At the r²SCAN molecular dynamics level, the recoil ejection of H2O from the surface of α-quartz SiO2(0001) with 9.7 nm⁻² of geminal silanols and 0.7 nm⁻² of added HF (outward-normal kick to the whole H2O, not covalently bound, O 0.68 Å below the topmost atom, 1.44 nm² surface cell at 0 K) (remark: not checked against measurements; may be off, as the trajectory didn't conserve energy well) shows an outward kinetic energy left to the H2O once it has escaped (estimated after a recoil of 0.7894 eV) of 0.00 eV.